DFT results

- HfO2 (hafnium dioxide) (No. 29), Ta–C defect pair (Ta_Hf–C_O), charge 0, spin 1/2, on the O site with 3 Hf at a mean 2.10 Å, about C1 symmetry, nucleus: Ta with 1 C at 1.96 Å and 6 O at 2.04 to 2.25 Å, part of the defect, 1.96 Å from the atom with the most spin: DD-PBE0 on HSE06 geometries (remark: transition-metal guests' couplings missed their lab check; this charge is never the stable one; the electron may be partly the host's own; the orbital term is left out, and may be large; the isotropic part lacks core polarization) A_dip(¹⁸¹Ta) (A∥ = A_iso + 2A_dip) -12.5 MHz